Q: What does HSE06 give for Zr2ON2 (Ibca)?
A: The formation energy is -2.27 eV per atom.

Q: What does r²SCAN+rVV10 give for BaBe2As2 (barium beryllium arsenide) (I4/mcm)?
A: The cell volume per atom is 23.2 Å³ per atom.

Task: estimate the r²SCAN+rVV10 result for Cs2HgSnS4 (cesium mercury tin sulfide) (Pbca).
Answer: magnetic moment 0.00 μ_B/atom

Q: What does r²SCAN, of the electrons alone, at long wavelengths give for hexagonal yttrium indate (P63cm)?
A: The double refraction is 0.028 and the index of refraction is 2.013.